DFT results

crystal; space group; functional; remark; formation energy [eV/atom]
rhombohedral As4 Ga4 In1 P1; R3m; r2SCAN+D4; -; -0.41
trigonal Cd2 Mg1 Te6 Zn3; P3m1; r2SCAN+D3(BJ)-ATM; doubtful: it includes the strain energy of another functional's geometry; -0.60